| formula | symmetry | case | theory | remark | phonon-limited resistivity at 300 K [μΩ cm] |
|---|---|---|---|---|---|
| Nb3W3AlSn | R3 | - | r²SCAN | doubtful | 125.7 |
| Ag3Zn | I4/mmm | - | r²SCAN | - | 4.2 |
| SrIrAl4Si2 | P4/mmm | in the unit cell of CaIrAl4Si2 | r²SCAN | - | 27.0 |
| Zr2TaC3 | Immm | - | r²SCAN | - | 18.5 |
| ordered Ta0.5Nb0.5C | R3m | - | GGA-PBEsol | doubtful | 34.6 |
| ZrIr2Zn | Fm-3m | - | r²SCAN | doubtful | 11.6 |
| WNbCN | Pmma | in the unit cell of TaNbCN | GGA-PBEsol | - | 20.1 |
| Ti2PtIrCu2Al2 | P-4m2 | - | r²SCAN | - | 75.8 |